Computed values

## isolated slab with 6 metal-atom layers built from bulk P21/c Hf0.5Zr0.5O2 in the (001) orientation, Hf and Zr in alternate planes, with 2 HCl taken up on each face per 27 Å² cell
r²SCAN+rVV10 results
remark: not checked against measurements; sensitive to the arrangement of H; the k-mesh can miss a band edge
ionisation energy (face with the higher vacuum level): 8.16 eV
ionisation energy (face with the lower vacuum level): 7.99 eV
electron affinity (face with the higher vacuum level): 4.67 eV
electron affinity (face with the lower vacuum level): 4.51 eV
calculated band gap (counting any surface states): 3.49 eV

## isolated slab with 6 metal-atom layers built from bulk P21/c HfO2 in the (010) orientation, with 1 HCl taken up on each face per 26 Å² cell
HSE06 on r²SCAN+rVV10 geometries results
remark: not checked against measurements; sensitive to the arrangement of H; the k-mesh can miss a band edge
ionisation energy (mean of both faces): 8.64 eV
electron affinity (mean of both faces): 3.28 eV
calculated band gap (counting any surface states): 5.36 eV

## a free-standing (-101) film of 8 cation layers cut from monoclinic (P21/c) ZrO2, with 1 × (O added as a peroxide) on each face per 35 Å² cell
HSE06 on r²SCAN+rVV10 geometries results
remark: this method missed its lab check; the k-mesh can miss a band edge
ionisation energy (from the bulk band edge, face with the higher vacuum level): 9.01 eV
ionisation energy (from the bulk band edge, face with the lower vacuum level): 7.77 eV